r²SCAN+rVV10 on rev-vdW-DF2 geometries predicts that an ordered monolayer of the thiol C6HF5S (R-SH → RS* + ½ H2, R = pentafluorophenyl) on bare W(110) (2.83 molecules per nm², 1 per cell) (remark: this kind of calculation missed its lab check; such changes were mostly too negative; a packing with broken molecules is lower, so the layer may not last) has a work function change upon coating of -0.25 eV.